DFT results

We ran DFT (r2SCAN) on CuO₆RhSr₂ (space group I4/m, no. 87) and found that its PDOS(EF) of strontium 4d orbitals per eV per atom of Sr is 0.029, its PDOS(EF) of copper 3d orbitals per eV per atom of Cu is 0.34, its PDOS(EF) of rhodium 4d orbitals per eV per atom of Rh is 0.68 and its PDOS(EF) of oxygen 2p orbitals per eV per atom of O is 0.14.